Calculated properties

Calculations on an inhibitor layer of acetylacetone (enol) (bound by Hacac + OH* → C5H7O2* + H2O) on a-Ta<sub>2</sub>O<sub>5</sub> (4.7 OH/nm²) (A = 1.27 nm², θ = 0.8 molecules nm⁻²) with r2SCAN+rVV10 (remark: one patch of a glass that a learned potential made; the slab has a lower form) yield a fraction of the surface covered by the molecules' van der Waals spheres of 0.28, a diameter of the widest opening of 8.2 Å and a mean height of the molecules' top atoms above the surface of 2.4 Å. Calculations on a single Au adatom on a pseudomorphic Au bilayer on the Ru(0001) surface with transition-state theory on PBEsol (remark: not checked against measurements; the adatom is metastable, as it's lower once it enters or rearranges the surface; the added element's arrangement is assumed; the prefactor is assumed, and may be tenfold off; only a scale, as the barrier is under 3 kT) yield a rate per path of hopping in the easiest direction (25 °C) of 6.8e+11 s⁻¹, a rate per path of hopping in the easiest direction (100 °C) of 1.3e+12 s⁻¹, a rate per path of hopping in the easiest direction (250 °C) of 3.1e+12 s⁻¹ and a rate per path of hopping in the easiest direction (400 °C) of 5.3e+12 s⁻¹. Calculations on 180° domain wall on (010) in ferroelectric orthorhombic Pca2_1 ZrO<sub>2</sub> with Ta substituted for Zr at the wall (defect of charge +1 at (0, 0, 0) in paraelectric parent coordinates, one per 54 Å² of Pbca-like wall, tetragonal pattern inverted, polar layers unshifted, oxygen traversing the cation plane as the wall advances) with LDA on r2SCAN+rVV10 geometries (remark: not checked against measurements; uncorrected for its images' field, which can attract the wall) yield a barrier for the wall to step through the defect (easier direction) of 0.831 eV, a barrier for the wall to step through the defect (harder direction) of 0.853 eV, a highest overall climb for the wall to pass the defect (easier direction) of 0.862 eV and a highest overall climb for the wall to pass the defect (harder direction) of 0.863 eV. Calculations on the gas-phase ion-pair formation e⁻ + c-C4H2F4 → C4HF4⁺ (SMILES FC1(F)[C]=CC1(F)F) (rearranged) + H⁻ + e⁻ (parent molecule: 3,3,4,4-tetrafluorocyclobutene) with B2GP-PLYP-D3(BJ)//ωB97X-D3(BJ) (remark: not checked against measurements) yield a thermochemical threshold energy at 0 K of 11.99 eV. Calculations on an In atom (bonded to 6 O at 2.11 to 2.40 Å) in low-density amorphous structure of InGaZnO<sub>4</sub> at 5.53 grams per cubic centimetre (defect-free, melt-quenched sample 4) with LAK on r2SCAN geometries (remark: such values missed their lab check, which had only other elements; a learned potential made the glass) yield a quadrupole coupling C_Q of ¹¹⁵In of 217 MHz. With transition-state theory on r2SCAN+rVV10, we obtain for the reaction PH3(g) + H* → PH2* + H2(g) (exchange with a surface group; the two bonds swap partners) at a surface Si atom on H-terminated Si(001)-(2×1) with one subsurface Ge atom directly below the reaction site (cell cross-section 2.36 nm² parallel to the surface) (remark: not checked against measurements) a log10 of the rate of crossing the barrier in s⁻¹ (from the gas at 1 Torr, per free site, 400 °C) of -11.3, a log10 of the rate of crossing the barrier in s⁻¹ (from the gas at 1 Torr, per free site, 600 °C) of -8.0, a log10 of the rate of crossing the barrier in s⁻¹ (from the gas at 1 Torr, per free site, 800 °C) of -5.8 and a log10 of the rate of crossing the barrier in s⁻¹ (from the gas at 1 Torr, per free site, 1000 °C) of -4.3. With rev-vdW-DF2, we obtain for the band of the N-C stretch of CH3 bonded to N (mixed with the skeletal bend at Hf bonded to three N and O; N-C stretch of CH2 bonded to C and N; the higher in wavenumber of 2 such; 3 modes per cell) at the reacting site after the step O-H* + Hf(NEtMe)4 → O-Hf(NEtMe)3* + HNEtMe on Ge(100)-(2×1) with 0.5 ML OH and 0.5 ML H (one of each on every dimer, OH all on one side of the row) (cell covering 1.3 square nanometres) (remark: the product may have lower forms) a mean length of the stretching bonds of 1.458 Å. With RPBE, we obtain for a regular Al-O bond near the interface of amorphous Al2O3 on amorphous In3GaZn2O8 (0.0 Å into the amorphous Al2O3 from interface 1, total charge 0, reaction: among the atoms of Al-O + H2, a step that breaks In-O, In-O, Zn-O, O-Al, O-Al, Al-O and H-H and forms Ga-H, Ga-O, In-H, Zn-O, Zn-O, O-Al, O-H and Al-O) (remark: one path at one site in one model; may include a change elsewhere in the stack; not checked against measurements) a reaction energy (final less initial state) of 0.18 eV. With PBEsol, we obtain for Li on Al's site in B2 NiAl (Pm-3m) (remark: not checked against measurements) an isotropic principal value of the elastic dipole (positive if it expands the crystal) of -1.8 eV. Calculations on the etch step (*NH)2(*O)SiF + HCl(g) → (*NH)(*O)SiClF + *NH2 (HCl breaking the Si-N back bond) on a-Si<sub>2</sub>N<sub>2</sub>O (1.7 NH<sub>2</sub> nm⁻², 3.4 OH nm⁻², 3.4 NH nm⁻²) (Si site with initial bond lengths Si–F 1.59 Å, Si–O 1.64 Å, Si–N 1.69 and 1.71 Å, 1.71 Å bond cleaved, 1.18 nm² cell) with r2SCAN+rVV10 (remark: its edge-sharing tetrahedra may be unusually reactive; one patch of a glass that a learned potential made; one site of one small amorphous model; the surface is metastable, as it has a lower form) yield a change in the cell's outward dipole (with the products adsorbed, from the surface before the step) of -0.01 e Å. Calculations on the gas-phase dissociation HfOI⁺ → HfO + I⁺ with ωB97M-V//ωB97X-D3(BJ) (remark: not checked against measurements; includes a large, rough spin-orbit shift) yield a dissociation energy at 0 K of 5.47 eV. Calculations on an O atom (bonded to 1 In, 1 Ga and 1 Zn; 2.96 Å from the defect) at interstitial H (charge -1; as a hydroxyl; nearest metals Ga at 2.3 Å, Zn at 2.4 Å, Zn at 2.5 Å, Zn at 2.6 Å and Zn at 2.6 Å) in amorphous In-Ga-Zn oxide (In:Ga:Zn = 1:3:6) with r²SCAN (remark: not checked against measurements; a learned potential made the glass; metals trap two of the electrons, and in HSE06 such forms are almost never as stable as charge +1; includes a lasting rearrangement of the glass; without the cell's charged background, about 0.2 eV higher per unit of positive charge; with the core hole its sign may differ) yield an initial-state O 1s binding-energy shift (relative to its element's mean in the defect-free film) of 0.08 eV and an initial-state O 1s binding-energy shift (relative to the same atom without the defect) of 0.18 eV.